Simulation summary

compound	space group	system	method	remark	result
ordered Sn₂HgS₁.₅Te₁.₅	#6	-	mBJ	-	calculated E_g 0.82 eV
Ag3PdZn2Si4	C2	-	rev-vdW-DF2	doubtful: it includes the strain energy of another functional's geometry	mixing energy relative to Pd₂ZnSi₂ and Ag₂ZnSi₂ in the C2/m structure -4.267 meV atom⁻¹
ScHfGa6	P4/mmm	neutral Sc-on-Ga antisite (next to 8 Ga and 4 Hf), 32-atom cell, from the pure elements	LDA	doubtful: it includes the strain energy of another functional's geometry	defect formation energy -0.38 eV
Zr₂IrP	#2	Nb replacing Zr (NbZr) (next to 3 Ir and 4 P), sublattice concentration 1/16	optPBE-vdW	-	average DOS within approximately ±0.4 eV of the Fermi level 0.679 states/eV per atom